Within PBEsol, SnAuPd [#107] is found to have a lowest Γ-point phonon frequency excluding acoustic modes (imaginary reported as negative) of 94.67 cm⁻¹, a 300 K lattice-scattering resistivity in the basal plane of 13.53 μΩ-cm, a ρc (phonon-limited, 300 K) of 14.49 μΩ-cm, a total EPC strength λ of 0.563 and an electron mean free path λ (300 K) of 8.037 nm.
CoAu3 [P4/mmm] was studied in MACE-MPA-0 (machine-learned potential) (remark: not the ground state), where its lowest Γ-point phonon frequency excluding acoustic modes (imaginary reported as negative) equals 56.36 cm⁻¹.